1. vanadium sulfide V$_5$S$_8$ (C2/m), point defect Ga$_{\mathrm{S}}$ (site 2 of 3), 12.5% Ga: DFT (PBEsol) density of states N(E) averaged over approximately E$_F$ ± 0.4 eV 0.627 states/eV per atom, spin polarization near the Fermi level 12.10 %, total spin moment m$_s$ of the cell 1.549 μB, maximum local spin moment 1.363 μB
2. SrHfCu4Al2 (P-6m2), Au substituting for Cu (7-fold site), 1 in 16: DFT (r2SCAN) density of states N(E) averaged over approximately E$_F$ ± 0.4 eV 0.436 states/eV per atom
3. CoAl$_6$ intermetallic (Fmmm): r²SCAN-L density of states N(E) averaged over approximately E$_F$ ± 0.4 eV 0.405 states/eV per atom
4. HfPtNiZn intermetallic (F$\bar{4}$3m), point defect Ti$_{\mathrm{Hf}}$, 25% Ti: DFT (PBEsol) density of states N(E) averaged over approximately E$_F$ ± 0.4 eV 0.617 states/eV per atom
5. TiNiAl$_5$ intermetallic (R3m), point defect Hf$_{\mathrm{Ti}}$, 1 in 4: TM density of states N(E) averaged over approximately E$_F$ ± 0.4 eV 0.516 states/eV per atom
6. Ba2TiRuO6 (P4/mmm), neutral O interstitial, 30-atom cell: DFT (r2SCAN) density of states N(E) averaged over approximately E$_F$ ± 0.4 eV 0.151 states/eV per atom, spin polarization near the Fermi level -60.67 %, total spin moment m$_s$ of the cell 6.072 μB, maximum local spin moment 1.275 μB
7. magnesium rhodium palladium boride MgRh$_2$PdB (P4/mmm), point defect Pd$_{\mathrm{Rh}}^{0}$, 30-atom cell: hybrid DFT (HSE06) density of states N(E) averaged over approximately E$_F$ ± 0.4 eV 0.554 states/eV per atom
8. Ti$_3$Rh$_4$Au intermetallic (R$\bar{3}$m), point defect V$_{\mathrm{Au}}^{0}$, 32-atom cell: HSE12s density of states N(E) averaged over approximately E$_F$ ± 0.4 eV 0.469 states/eV per atom